Task: estimate the r2SCAN result for monoclinic CuAgGeSe3 (space group #9).
Answer: mass per unit volume 5.66 g/cm³, decomposition energy ΔE_d (compound minus competing phases) 20 meV atom⁻¹ and crystal binding energy relative to isolated atoms 3.30 eV/atom

Q: What does r2SCAN+rVV10 give for trigonal Cu6NaKS4 (space group #164)?
A: The mass per unit volume is 3.73 g/cm³, the decomposition energy ΔE_d (compound minus competing phases) is 55 meV atom⁻¹ and the crystal binding energy relative to isolated atoms is 3.77 eV/atom.

Task: estimate the r2SCAN+rVV10 result for orthorhombic Mg6Li4Rb5H7F14 (space group #65).
Answer: mass per unit volume 3.37 g/cm³ and crystal binding energy relative to isolated atoms 3.85 eV/atom

Q: What does r2SCAN give for orthorhombic Tc2ScSiC (space group #63)?
A: The mass per unit volume is 6.67 g/cm³, the crystal binding energy relative to isolated atoms is 6.30 eV/atom and the electronic density of states at the Fermi level N(E_F) is 0.581 per eV per atom.

Q: What does r2SCAN give for orthorhombic Nb4TiN14 (space group #65)?
A: The mass per unit volume is 4.17 g/cm³, the crystal binding energy relative to isolated atoms is 5.81 eV/atom and the electronic density of states at the Fermi level N(E_F) is 0.493 per eV per atom.

Q: What does r2SCAN+U give for Ni2O3 (space group R-3c)?
A: The mass per unit volume is 6.03 g/cm³, the decomposition energy ΔE_d (compound minus competing phases) is 56 meV atom⁻¹ and the electronic density of states at the Fermi level N(E_F) is 0.30 per eV per atom.
In the lab, Ni2O3 (phase not stated) shows a density of 4.84 g/cm³.

Task: estimate the r2SCAN result for tetragonal Ni2CaSrH6 (space group #123).
Answer: mass per unit volume 4.55 g/cm³, decomposition energy ΔE_d (compound minus competing phases) 23 meV atom⁻¹, crystal binding energy relative to isolated atoms 3.19 eV/atom and electronic density of states at the Fermi level N(E_F) 0.20 per eV per atom

Q: What does r2SCAN give for triclinic TiAl2O5 (space group #2) (no spin)?
A: The mass per unit volume is 3.70 g/cm³ and the crystal binding energy relative to isolated atoms is 6.50 eV/atom.
In the lab, TiAl2O5 (Cmcm) shows a density of 3.68 g/cm³ (theoretical full density).

Q: What does r2SCAN give for tetragonal PtCo2 (space group #139)?
A: The mass per unit volume is 13.66 g/cm³, the crystal binding energy relative to isolated atoms is 5.09 eV/atom and the electronic density of states at the Fermi level N(E_F) is 0.91 per eV per atom.

Q: What does PBEsol give for MgZnO2 (space group P3m1)?
A: The mass per unit volume is 4.27 g/cm³ and the decomposition energy ΔE_d (compound minus competing phases) is 53 meV atom⁻¹.

Task: estimate the r2SCAN result for rhombohedral Co4Ge3Sb6Se3 (space group #148).
Answer: mass per unit volume 7.09 g/cm³, decomposition energy ΔE_d (compound minus competing phases) 41 meV atom⁻¹ and crystal binding energy relative to isolated atoms 3.53 eV/atom

Q: What does r2SCAN+rVV10 give for (NO)(AsF6) (space group I213)?
A: The mass per unit volume is 3.27 g/cm³, the decomposition energy ΔE_d (compound minus competing phases) is -72 meV atom⁻¹ and the crystal binding energy relative to isolated atoms is 3.58 eV/atom.

Q: What does r2SCAN+U give for orthorhombic PdMn2O6 (space group #62)?
A: The mass per unit volume is 5.55 g/cm³ and the decomposition energy ΔE_d (compound minus competing phases) is 21 meV atom⁻¹.

Task: estimate the r2SCAN result for tetragonal SnBe2GeP4 (space group #82).
Answer: mass per unit volume 3.71 g/cm³, decomposition energy ΔE_d (compound minus competing phases) 15 meV atom⁻¹ and crystal binding energy relative to isolated atoms 3.84 eV/atom

Task: estimate the r2SCAN result for orthorhombic TcSnZnN3 (space group #21).
Answer: mass per unit volume 6.75 g/cm³, decomposition energy ΔE_d (compound minus competing phases) 281 meV atom⁻¹, crystal binding energy relative to isolated atoms 4.04 eV/atom and electronic density of states at the Fermi level N(E_F) 0.27 per eV per atom

Task: estimate the r2SCAN result for rhombohedral TiScN2 (space group #166).
Answer: mass per unit volume 4.87 g/cm³, crystal binding energy relative to isolated atoms 6.64 eV/atom and electronic density of states at the Fermi level N(E_F) 0.325 per eV per atom

Task: estimate the r2SCAN result for orthorhombic Hg2MgTe3 (space group #44).
Answer: mass per unit volume 6.43 g/cm³, decomposition energy ΔE_d (compound minus competing phases) 12 meV atom⁻¹ and crystal binding energy relative to isolated atoms 2.05 eV/atom

Q: What does r2SCAN give for monoclinic Ti2Al2GeO9 (space group #15)?
A: The mass per unit volume is 4.59 g/cm³, the decomposition energy ΔE_d (compound minus competing phases) is 63 meV atom⁻¹ and the crystal binding energy relative to isolated atoms is 6.21 eV/atom.

Q: What does r2SCAN+rVV10 give for MgZn2P2 (space group P-3m1)?
A: The mass per unit volume is 4.21 g/cm³, the decomposition energy ΔE_d (compound minus competing phases) is -36 meV atom⁻¹ and the crystal binding energy relative to isolated atoms is 2.94 eV/atom.

Q: What does r2SCAN+U give for monoclinic CuLa3O6 (space group #10)?
A: The mass per unit volume is 6.43 g/cm³ and the decomposition energy ΔE_d (compound minus competing phases) is 8 meV atom⁻¹.

Task: estimate the r2SCAN result for LaMn2Ge2 (space group I4/mmm).
Answer: mass per unit volume 6.64 g/cm³, decomposition energy ΔE_d (compound minus competing phases) -130 meV atom⁻¹ and electronic density of states at the Fermi level N(E_F) 0.42 per eV per atom

Q: What does r2SCAN give for rhombohedral SnRu4Sc3 (space group #146)?
A: The mass per unit volume is 8.13 g/cm³, the decomposition energy ΔE_d (compound minus competing phases) is 289 meV atom⁻¹, the crystal binding energy relative to isolated atoms is 5.35 eV/atom and the electronic density of states at the Fermi level N(E_F) is 0.76 per eV per atom.

Q: What does r2SCAN+rVV10 give for hexagonal PdBa3Si5 (space group #189)?
A: The mass per unit volume is 4.83 g/cm³, the decomposition energy ΔE_d (compound minus competing phases) is -37 meV atom⁻¹, the crystal binding energy relative to isolated atoms is 4.55 eV/atom and the electronic density of states at the Fermi level N(E_F) is 0.36 per eV per atom.

Task: estimate the r2SCAN result for tetragonal Sn4Mn8LaCa3K4Sb4 (space group #99).
Answer: mass per unit volume 4.57 g/cm³, decomposition energy ΔE_d (compound minus competing phases) 37 meV atom⁻¹, crystal binding energy relative to isolated atoms 3.15 eV/atom and electronic density of states at the Fermi level N(E_F) 0.28 per eV per atom